Formula  Symmetry  System  Functional  Remark  Result
BaNiS2(100) slab  P4/nmm, tetragonal  10.8 Å thin film  DFT-LDA  -  surface energy 0.9 J/m²
ordered W0.5Mo0.5Te2  Cm, monoclinic  -  DFT (PBEsol)  -  calculated smallest direct gap 0.942 eV
MgO  -  neutral H in an interstitial position (H_i), 54-atom supercell  PBEsol+D3(BJ)  -  net spin moment of the cell 1 μB; largest spin moment on one atom 0.302 μB
Ag2CuIn(11-20) slab  P3m1, trigonal  4.5 Å thin film  PET-OMAD-S (machine-learned potential)  -  surface energy 0.9 J/m²
CdO  Fm-3m, cubic  P on the O site (P_O), 1 in every 16 substituted  DFT (PBEsol)  doubtful: the moment doesn't fit the electron count, so bands are partly filled on this k-mesh  net spin moment of the cell 0.852 μB; largest spin moment on one atom 0.114 μB
PbCdSSe  R3m  (11-20) surface, 4.2 Å film  DFT (PBE)  -  surface energy 0.2 J/m²
Ta  -  (111) surface slab, about 10 Å thick, with titanium in place of the outermost tantalum  DFT-LDA  -  density of states within about 0.2 eV of the Fermi level 1.397 states/eV per atom
CaZn2Sb2  P-3m1, trigonal  Sr on the Ca site (Sr_Ca), 1 in every 6 substituted  PET-OMAD-S (machine-learned potential)  -  substitution energy -0.1 eV
ordered Hf0.5Zr0.5C  R-3m, rhombohedral  B on the C site (B_C), 1 in every 14 substituted  AM05  doubtful: it includes the strain energy of another functional's geometry  substitution energy 1.1 eV
GaAlO3  R32, rhombohedral  neutral H in an interstitial position (H_i), 40-atom host supercell, chemical potentials taken from the elemental phases  PBE+D3(BJ)  doubtful: it includes the strain energy of another functional's geometry  formation energy 3.5 eV
CrB-type CaSi  Cmcm, orthorhombic  -  DFT (PBEsol)  -  density of states within about 0.2 eV of the Fermi level 0.463 states/eV per atom; mean Fermi velocity 3.732 10⁵ m/s
ordered Sn1.5Ge1.5N4  R3, rhombohedral  neutral O in an interstitial position (O_i), 28-atom host supercell, chemical potentials taken from the elemental phases  MACE-MPA-0 (machine-learned potential)  -  formation energy -0.3 eV